Computed values

We ran LDA on orthorhombic ordered Mg₀.₅Zn₀.₅O [Pmc2₁] (uniaxial strain ∥ [100]: -1.6%) and found that its electron effective mass m* is 0.27 m_0. When tetragonal ordered ZnGe₁.₅Sn₁.₅O₄ [P4mm] is calculated with LDA, the electron effective mass m* is 0.66 m_0.